[RPBE ΔSCF on r²SCAN+rVV10 geometries] W(110) (clean surface), Cl atom (in ClMoO2; bonded to Mo, and to W of the surface) of reacted MoO2Cl2 (split into ClMoO2 (on W) and Cl (on W)), areal coverage of 0.88 per square nanometer (remark: not checked against measurements; other products may be lower): Cl 2p3/2 BE shift (after adding the work function of the surface without adsorbates, reference: Cl attached to Mo in MoO2Cl2 vapor) = -2.83 eV
[r²SCAN-D4//PBE0-D3(BJ)] the gas-phase reaction ReF → Re + F (remark: a ground state's spin is unsure): BDE at 298 K = 430.8 kJ/mol
[r²SCAN+rVV10//rev-vdW-DF2] cyclo[CH(SiI)CHCHCHCH]* → cyclo[CH(Si)CHCHCHCH]* + I* on CsCl-type RuSi(110) with mixed Ru/Si termination (remark: the same calculation in rev-vdW-DF2 missed its lab check; close to its periodic image, so may depend on the cell's size; the barrier may be far too high, as the path may not begin at the reactant's lowest pose; DFT didn't follow the whole path): E_TS − E_IS, with the adsorbed reactant as initial state = 0.46 eV
[PW6B95-D3(BJ)//ωB97X-D3(BJ)] the gas-phase reaction Al(CH3CH(CH3)O)(CH3)2 + SiH(NH2)3 → AlH(CH3CH(CH3)O)(CH3) + Si(CH3)(NH2)3, second reactant: a molecular model of a hydride on nitride; surface modeled: silicon nitride (remark: not checked against measurements; the pair has a much lower bound form, so the molecule may stay on the site instead): ΔH of reaction at 298 K = -2.2 kJ/mol
[r²SCAN+rVV10//rev-vdW-DF2] the reaction Ru(PhEt)(chd)(g) + 28 H2O(g) → Ru(s) + 14 CO2(g) + 37 H2(g), PhEt: ethylbenzene, chd: 1,3-cyclohexadiene (remark: this method missed its lab check, putting depositions too far uphill): reaction energy from total electronic energies = 15.88 eV, ΔG_rxn (200 °C, each gas at 1 bar) = -1.97 eV, ΔG_rxn (300 °C, each gas at 1 bar) = -4.32 eV, ΔG_rxn (400 °C, each gas at 1 bar) = -6.78 eV
[r²SCAN-D4//ωB97X-D3(BJ)] gas-phase oxidative addition of N2H4 to RhCl(PF3)2 to form Rh(NH2)2Cl(PF3)2 (remark: the same calculation in ωB97M-V missed its lab check on activation energies; a structure keeps a stray imaginary mode): TS enthalpy relative to isolated reactants (triplet surface, T = 298 K) = 99.7 kJ/mol
[rev-vdW-DF2] atomic Al adlayer on Ir(100), supercell area of 1.19 nm² (remark: not checked against measurements): adlayer formation energy per adsorbate at 0.8/nm², with bulk Al as the reference state = -2.12 eV, adlayer formation energy per adsorbate at 3.4/nm², with bulk Al as the reference state = -2.05 eV, adlayer formation energy per adsorbate at 5.0/nm², with bulk Al as the reference state = -2.03 eV, adlayer formation energy per adsorbate at 6.7/nm², with bulk Al as the reference state = -2.03 eV, adlayer formation energy per adsorbate at 8.4/nm², with bulk Al as the reference state = -1.83 eV, adlayer formation energy per adsorbate at 10.1/nm², with bulk Al as the reference state = -1.68 eV
[RPBE//rev-vdW-DF2] elementary step Mo(NH2)F4* + H* → Mo(NH2)F3* + HF* on β-Mo2N(001) with mixed Mo/N termination (remark: the barrier may be too low, as DFT didn't follow the whole path): E_act vs. separately adsorbed reactants = 2.03 eV
[HSE06 on r²SCAN geometries] a-InGaZnO4 at a low density of 5.53 g/cm³, In atom (bonded to 6 O at 2.06 to 2.43 Å), non-defective cell, melt-quench realization 3 (remark: such values missed their lab check, which had only other elements; a learned potential made the glass): ¹¹⁵In NMR quadrupolar coupling parameter C_Q = -208 MHz
[DFT (r2SCAN)] amorphous 1:3:2 indium-gallium-zinc oxide, Ga atom (bonded to 4 O and 1 H; to 5 O without the defect; 1.82 Å from the defect) at an O vacancy holding two H (charge 0; as two H on metals; the missing O was bonded to 1 Ga and 3 Zn; nearest metals Ga at 1.8 Å, Zn at 2.0 Å, Zn at 2.2 Å, Zn at 2.2 Å and Ga at 3.0 Å) (remark: not checked against measurements; a learned potential made the glass; with the core hole its sign may differ): initial-state Ga 1s core-level binding energy shift relative to the Ga average in the defect-free film = -0.12 eV, initial-state Ga 1s core-level binding energy shift relative to the same atom in the defect-free structure = -0.15 eV
[DFT (r2SCAN)] Mn at the Σ3 symmetric tilt boundary with (111) boundary plane and [1-10] tilt axis in fcc Cu, on a Cu site at a distance of 2.1 Å from the grain boundary plane, 1 solute atom per 0.66 nm² of boundary (remark: this method missed its lab check): segregation energy relative to a substitutional site in bulk Cu (negative = favorable segregation) = 0.02 eV
[HSE06-D3(BJ)//r²SCAN+rVV10] hydroxylated α-Al2O3(0001), with 15.3 bridging OH per nm², reaction O-H* + O-MoF5* → (O)2MoF4* + HF (later ligand exchange; following O-H* + MoF6 → O-MoF5* + HF; the grafted Mo is bonded to one O of the surface), 1.37 nm² cell (remark: r2SCAN+rVV10 missed its lab check on barriers; a higher saddle may lie on the way; a lower path may exist): forward reaction barrier, E_a,fwd = 1.58 eV, E_b,rev referenced to the adsorbed products = 1.10 eV
[r²SCAN with HSE06 band edges] tetragonal barium metatitanate, Mo_Ti, growth conditions chosen to minimise the dopant's formation energy, chemical potentials of 0 eV (Mo) and -3.85 eV (Ti) referenced to the elements (remark: the perfect host is probably unstable at 0 K; the defect may not keep this charge in a larger cell; not checked against measurements): energy of formation for net charge -3 with the electron chemical potential at the VBM = 10.40 eV
[ωB97X-D3(BJ)] gas-phase oxidative addition of CH4 to Ni(CO)3 to form NiH(CH3)(CO)3 (remark: a species has a lower, rearranged form; the path may end in a higher isomer of the product): distance in the product between the formerly bonded C and H atoms = 3.49 Å, Mayer bond order (MBO) of the cleaved C–H bond in the product = 0.11, new Ni–C bond length in the product = 2.00 Å, Mayer bond order (MBO) of the newly formed Ni–C bond in the product = 0.82, new Ni–H bond length in the product = 1.48 Å, Mayer bond order (MBO) of the newly formed Ni–H bond in the product = 0.69
[r²SCAN+rVV10] free-standing GeO2(001) thin film (rutile, P42/mnm, 16 cation layers), clean slab (remark: not checked against measurements; the k-mesh can miss a band edge): two-surface average ionization energy (IE) = 7.16 eV, mean electron affinity of the two faces = 5.74 eV, computed energy band gap (counting any surface states) = 1.4 eV
[r²SCAN + Landauer transport] NiSi(010)/O/NiSi(010) sandwich (MnP-type NiSi, 15.8 O atoms per nm²), layers listed bottom to top, close-packed directions aligned (remark: this method missed its lab check on sharp joins of pure metals; an idealized interface; a lower structure may exist): areal resistance = 46.6 fΩ m², electron reflection coefficient R (mean) = 96.3 %, specific Landauer conductance (per unit area) = 0.02066 ×10¹⁵ S/m²